DFT results

| compound | system | method | remark | bond dissociation energy (BDE) at 0 K [eV] |
|---|---|---|---|---|
| the gas-phase dissociation SiFBrI2 → SiBrI2 + F | - | ωB97M-V//ωB97X-D3(BJ) | not checked against measurements | 6.26 |
| gas-phase dissociation Mg(OH)(OMe) → Mg(OH) + OCH3 | - | PBE0-D3(BJ)//ωB97X-D3(BJ) | not checked against measurements | 3.76 |
| unimolecular decomposition of IrH2Cl(g) to IrHCl(g) and H(g) | - | ωB97M-V//ωB97X-D3(BJ) | not checked against measurements | 3.03 |
| unimolecular decomposition of CHF2CF2CH2F(g) to CHF2CF2CH2(g) and F(g) | parent molecule: 1,1,2,2,3-pentafluoropropane | ωB97M-V//ωB97X-D3(BJ) | not checked against measurements | 4.70 |
| gas-phase dissociation SnH2Me → SnH2 + CH3 | - | PBE0-D3(BJ)//ωB97X-D3(BJ) | not checked against measurements | 1.76 |
| the gas-phase dissociation AlH2(nPr) → AlH2 + nPr | - | PBE0-D3(BJ)//ωB97X-D3(BJ) | not checked against measurements | 3.10 |
| vapor-phase W(PH3) splitting into one tungsten atom and PH3 | - | CCSD(T)//ωB97X-D3(BJ) | not checked against measurements; includes a large, rough spin-orbit shift; a ground state's spin is unsure; the neutral has a lower form | 0.87 |
| the gas-phase dissociation MoO2Cl(OH) → MoOCl(OH) + O | - | B2GP-PLYP-D3(BJ)//ωB97X-D3(BJ) | not checked against measurements | 6.57 |
| the gas-phase dissociation SeOCl2 → SeCl2 + O | - | CCSD(T)//ωB97X-D3(BJ) | not checked against measurements | 3.69 |
| the gas-phase dissociation SiH(NEt2)2 → Si(NEt2)2 + H | - | B2GP-PLYP-D3(BJ)//ωB97X-D3(BJ) | not checked against measurements | 1.87 |
| unimolecular decomposition of SiF(NH2)(g) to Si(NH2)(g) and F(g) | - | PBE0-D3(BJ)//ωB97X-D3(BJ) | not checked against measurements | 6.11 |
| gas-phase dissociation GeH2(NMe2) → GeH(NMe2) + H | - | PBE0-D3(BJ)//ωB97X-D3(BJ) | not checked against measurements | 1.71 |